Calculated properties

When the etch step (*O)3Si(CH3) + HF(g) + NH3(g) → (*O)3SiF + CH4(g) + NH3(g) (HF replacing CH3, with NH3 as the proton's relay) on α-cristobalite SiO₂(101) with 4.9 Si-CH₃ per nm² (periodic slab with a lateral area of 1.63 nm²) is calculated with rev-vdW-DF2//r²SCAN+rVV10 (remark: not checked against measurements), the co-adsorption energy of both molecules before reaction (negative if bound) is -0.94 eV, the reaction energy (from the separated reactants to the separated products) is -1.51 eV, the reaction energy (from the separated reactants to the adsorbed products, before desorption) is -1.88 eV and the desorption energy of both gaseous products is 0.37 eV.